Calculations on PbBi (space group C2/m) with PBE yield an a-axis lattice constant of 15.93 angstrom, a b of 4.747 angstrom, a c lattice constant of 7.431 angstrom, a ρ of 9.873 g/cm3, an average nearest-neighbour interatomic distance of 3.195 angstrom and a β angle of the conventional unit cell of 94.72 °.
With PW91, we obtain for WRu3 (space group No. 194) a calculated energy gap of 0.00 eV.
Calculations on YAlO3 (space group R-3c) with r²SCAN (remark: doubtful: it includes the strain energy of another functional's geometry) yield a formation enthalpy of -3.60 eV/atom. Experimentally, YAlO3 (perovskite, Pnma) has a formation enthalpy of -1813.4 kJ/mol (298 K).
With PBE, we obtain for Al2AsSb (space group No. 160) a mean atomic volume of 26.8 Å3/atom.